SnCdCu<sub>2</sub>S<sub>2</sub>Se<sub>2</sub> in C2 ((001) in-plane biaxial strain of +0.75%) was studied in HSE06, where its theoretical band gap E<sub>g</sub> equals 0.92 eV. V<sub>4</sub>S<sub>3</sub>O<sub>3</sub> in C2 was studied in r²SCAN, where its DOS within ~0.2 eV of E<sub>F</sub> equals 0.501 states/eV per atom, its spin polarisation near the Fermi level equals 100 % and its largest local magnetic moment (spin contribution) equals 1.758 Bohr magnetons.